| Crystal | Space group | Case | Functional | Remark | HOMO position above bulk Ev, bulk bandgap 2.35 eV [eV] | LUMO energy above the bulk valence-band edge, with a bulk bandgap of 2.35 eV [eV] |
|---|---|---|---|---|---|---|
| aluminum arsenide AlAs | F-43m | undissociated screw dislocation, Burgers vector 1/2⟨110⟩, line along ⟨110⟩, core structure: shuffle set, in the middle of a six-membered ring, dipole array with cores 20 Å apart | dielectric-dependent r2SCAN hybrid on r2SCAN geometries | the same calculation in HSE06 missed its lab check | 0.26 | 2.20 |